hafnium zirconium nitride (HfZr<sub>7</sub>N<sub>4</sub>) in P3m1; r2SCAN; K<sub>0</sub> 158 GPa
intermetallic LaSc<sub>5</sub>Al<sub>4</sub> in P4/mmm; PET-OMAD-S (machine-learned potential); K<sub>0</sub> 61 GPa
intermetallic Ta<sub>4</sub>MoWCo<sub>10</sub> in Fmmm; PET-OMat-S (machine-learned potential); K<sub>0</sub> 225 GPa
ZrFe4Si2 in P42/mnm; PBEsol; K<sub>0</sub> 219 GPa
In<sub>4</sub>Se<sub>3</sub>S in P1; SevenNet-0+D3(BJ) (machine-learned potential) (remark: doubtful: it relaxed to a cell whose proportions differ from the given one's by over 8%); K<sub>0</sub> 31 GPa
MnFe2ZnN in P4/mmm; PBEsol; K<sub>0</sub> 229 GPa
BaSr<sub>2</sub>Te<sub>2</sub>S in C2/c; HSE06; K<sub>0</sub> 36 GPa
SrZrAs2O8 in C2/m; r2SCAN; K<sub>0</sub> 56 GPa